Simulation summary

MoF$_6$/θ-TaN(0001), bare Ta termination, coverage 1.12 per nm², intact | rev-vdW-DF2 (remark: the same calculation in r2SCAN+rVV10 missed its lab check; partly dissociated, with a bond stretched by over 18%; the surface is metastable, as it has a lower form; at best metastable, as a reacted form is lower in r2SCAN+rVV10) | adsorption energy (negative if bound): -3.55 eV
gas-phase dissociative ionization e⁻ + Mo(allyl)2 → Mo(allyl)⁺ + allyl + 2 e⁻ | B2GP-PLYP-D3(BJ)//ωB97X-D3(BJ) (remark: not checked against measurements; a ground state's spin is unsure) | thermochemical threshold energy at 0 K: 9.42 eV
amorphous In-Ga-Zn-O (In:Ga:Zn = 1:1:2), Ga atom (bonded to 4 O at 1.82 to 1.90 Å), defect-free, quenched sample 6 | HSE06 on r2SCAN geometries (remark: such values missed their lab check; a learned potential made the glass) | quadrupole coupling C_Q of ⁷¹Ga: -24.2 MHz
amorphous SiO2 with 4.1 OH per nm², reaction O-H* + SiH3(NSi2H6) → O-SiH2(NSi2H6)* + H2 (first ligand exchange), 1.45 nm² cell | r2SCAN+rVV10 (remark: one patch of a glass that a learned potential made) | Bader charge of the reacting Si atom at the transition state: 3.00 e